First-principles data

When chalcopyrite ZnGeAs₂ is calculated with DFT-HSE06, the computed bandgap is 1.04 eV. Measurements on it find a band gap of 1.15 eV (chalcopyrite, at Γ). When tetragonal WSrO₄ is calculated with G0W0 with spin-orbit coupling, the computed bandgap is 7.00 eV.